Calculated properties

Crystal, Space group, Case, Method, Remark, Formation energy [eV]
CuSiF6 (copper silicofluoride), P-1, "neutral interstitial F, 32-atom cell, from the pure elements", SOGGA, doubtful: it includes the strain energy of another functional's geometry, 1.5
BaAl2S4, P4/nbm, "neutral Al vacancy (site 1 of 2), 28-atom cell, from the pure elements", LDA, doubtful: it includes the strain energy of another functional's geometry, 5.9
NbTi3O8, Cm, "neutral Ti vacancy (site 1 of 3), 36-atom cell, from the pure elements", BEEF-vdW, doubtful: it includes the strain energy of another functional's geometry, 5.9
InAl5As6, R3, "neutral Al-site vacancy (site 1 of 3), 24-atom cell, from the pure elements", MS1, doubtful: it includes the strain energy of another functional's geometry, 4.5
ordered Hf0.8Zr0.2S1.6Te0.4, -, "neutral Zr-on-Hf antisite defect (5-fold site) in a sheet, 30-atom cell, from the pure elements", MACE-MPA-0 (machine-learned potential), -, 0.2
MgPb3Sn2Se6, P3m1, "neutral Mg-on-Sn antisite (site 1 of 2), 36-atom cell, from the pure elements", PBEsol, -, -1.4
BaPtSi3, I4mm, "neutral Si-site vacancy (5-fold site), 25-atom cell, from the pure elements", r2SCAN+rVV10, doubtful: it includes the strain energy of another functional's geometry, 1.1
HfSn3S3Se5, P3m1, "neutral Se-on-Sn antisite defect (site 3 of 3), 36-atom cell, from the pure elements", vdW-DF-cx, doubtful: it includes the strain energy of another functional's geometry, 1.8
Cd2HgSe3, Cm, "neutral Se interstitial, 30-atom cell, from the pure elements", HSE06, doubtful: it includes the strain energy of another functional's geometry, 1.6
NbRuPt2, P4/mmm, "neutral interstitial H, 32-atom cell, from the pure elements", PBEsol, -, 0.4
GaAl5N4P2, Cm, "neutral P vacancy (site 2 of 2), 24-atom cell, from the pure elements", HSE06, doubtful: it includes the strain energy of another functional's geometry, 2.9
Zn-kapellasite (H6Cu3ZnO6Cl2), -, "neutral Zn-on-Cu antisite defect, 36-atom cell, from the pure elements", vdW-DF2, doubtful: it includes the strain energy of another functional's geometry, -1.5
Ga5AlP3Sb3, Pmm2, "neutral Ga-on-Sb antisite defect (site 3 of 3), 24-atom cell, from the pure elements", r2SCAN+D3(BJ), doubtful: it includes the strain energy of another functional's geometry, 1.1
Ca2Pd4InSb3, P-4m2, "neutral Sb-on-Ca antisite defect, 30-atom cell, from the pure elements", BEEF-vdW, doubtful: it includes the strain energy of another functional's geometry, 2.6
PtPd14Bi, Amm2, "neutral Pt-on-Pd antisite (site 2 of 7), 32-atom cell, from the pure elements", r²SCAN, -, 0.0
ordered CdS0.875Se0.125, Pmm2, "neutral S-site vacancy (site 2 of 5), 32-atom cell, from the pure elements", r²SCAN, -, 3.2